{"compound": "Nb4Co5Sb5", "space_group": "I-4", "method": "DFT (r2SCAN)", "density [g/cm³]": 8.32, "energy above competing phases [meV/atom]": -145, "cohesive energy [eV/atom]": 4.80}
{"compound": "Ca2FeWO6", "space_group": "P-1", "method": "r²SCAN+U", "formation energy [eV/atom]": -2.62}